Formula & Symmetry & System & Method & Remark & Surface energy [J m⁻²] \\
\hline
Au$_{4}$Y(1 1 0) surface & No. 12 & 10.6 Å film & PBEsol & - & 1.41 \\
NPtZr$_{3}$(1 1 0) surface & No. 63 & 6.4 Å film & PBEsol & - & 2.17 \\
MgTe (magnesium telluride) & No. 59 & (0 1 0) surface plane, 7.0 Å film & HISS+SOC & doubtful: it includes the strain energy of another functional's geometry & 0.29 \\
Ti$_{5}$Zr(10$\bar{1}$0) surface & No. 189 & 8.9 Å film & EAM (force field) & - & 1.49 \\
AlGaSe$_{3}$(11$\bar{2}$0) surface & No. 161 & 6.4 Å film & r2SCAN & doubtful: it includes the strain energy of another functional's geometry & 0.32 \\
As$_{2}$AuCs$_{5}$(11$\bar{2}$0) surface & No. 166 & 15.3 Å film & r²SCAN+SOC & doubtful: it includes the strain energy of another functional's geometry & 0.29 \\
OSc$_{6}$Sn$_{2}$(1 1 1) surface & No. 225 & 20.5 Å film & MACE-MPA-0 (machine-learned potential) & - & 1.09 \\
PtAu2 & P-3m1 & (10-10) surface, 12.2 Å film & LDA & doubtful: it includes the strain energy of another functional's geometry & 1.76 \\
InMg$_{2}$Rh$_{3}$(1 1 0) surface & No. 123 & 6.6 Å film & HSE06 & doubtful: it includes the strain energy of another functional's geometry & 1.63 \\
N$_{5}$Zr$_{6}$(1 1 0) surface & No. 12 & 4.6 Å film & r²SCAN+SOC & doubtful: it includes the strain energy of another functional's geometry & 2.26 \\
Sc$_{6}$SiZn$_{5}$(0 1 0) surface & No. 65 & 7.0 Å film & HSE06 & doubtful: it includes the strain energy of another functional's geometry & 1.45 \\
Ag3Cu & P63/mmc & (0001) surface, 9.1 Å film & SG4 & - & 1.08 \\
Au$_{2}$Lu$_{2}$Sn(1 0 1) surface & No. 136 & 10.5 Å film & SevenNet-0 (machine-learned potential) & - & 0.75 \\
As$_{2}$Ti$_{6}$Zn(10$\bar{1}$0) surface & No. 189 & 11.9 Å film & r²SCAN+D3(BJ) & - & 2.46 \\
Ca2Rh6B & Fm-3m & (111) surface, 14.0 Å film & r²SCAN+rVV10 & - & 1.89 \\
ZnAlNO & Pca21 & (100) surface, 11.0 Å film & MACE-MPA-0 (machine-learned potential) & - & 1.49 \\